DFT results

La₄OS₄Cl₂ (space group Cmc2₁) by r2SCAN shifted to the HSE06 gap => static index of refraction (electronic only) 2.30, electronic dielectric constant 5.29, n at 589 nm 2.40, optical anisotropy Δn in the long-wavelength limit 0.052, birefringence at 589 nm 0.064, Abbe number V_d 17
VWMo₆ (space group P4/mmm) by r2SCAN => spectral width of the indefinite-permittivity range 0.00 eV, mean interband ε″ (800–2500 nm) 29
Sr₈Pd₂In (space group C2/m) by r2SCAN => resistivity–mean free path product along the worst axis 40.1 ×10⁻¹⁶ Ω m²
Sr₄Pd (space group Pm-3m) by r2SCAN => volume-normalized absorption cross section of a small nanosphere in water (400–700 nm) 59 μm²/μm³, volume-normalized absorption cross section of a small nanosphere in water (700–1350 nm) 6.5 μm²/μm³
RbNa₃WO₅ (space group C2/m) by r2SCAN => ΔE_hull 0.0 meV atom⁻¹, atomization energy per atom 4.77 eV atom⁻¹, ρ 4.61 g/cc, E_form (SOC) -2.151 eV atom⁻¹
NbAuZn (space group I4mm) by r2SCAN => Nb 4d projected DOS at the Fermi level (states/eV per Nb atom) 0.61, Au 5d projected DOS at the Fermi level (states/eV per Au atom) 0.088, Zn 3d projected DOS at the Fermi level (states/eV per Zn atom) 0.012
B20 CoGe by r2SCAN => shear modulus G 83.7 GPa, Young's modulus 213 GPa, Poisson's coefficient ν 0.27, ρ 9.05 g/cc, incompressibility K 154 GPa, Ranganathan–Ostoja-Starzewski anisotropy index 0.09; vs experiment: CoGe (Ni3Sn4 type, C2/m): density = 8.24 g/cm³ (pycnometric)
KEr2CuS4 (space group Cmcm) by r2SCAN => energy separation between the two highest valence bands 0.11 eV
BaPt₂In (space group R-3m) by r2SCAN => colour parameter L* 76, colour parameter a* -1, colour coordinate b* 11, chroma in the CIE L*a*b* colour space 11
BaMgAgGa2 (space group Imm2) by r2SCAN => K_0 48 GPa
ScIrGa₂ (space group P2₁/m) by r2SCAN => volume-normalized absorption cross section of a small nanosphere in water (400–700 nm) 18 μm²/μm³, volume-normalized absorption cross section of a small nanosphere in water (700–1350 nm) 5.6 μm²/μm³
Na₅Cr(PO₄)₂F₂ (space group P-3) by r2SCAN+U => Cr local moment 2.41 μB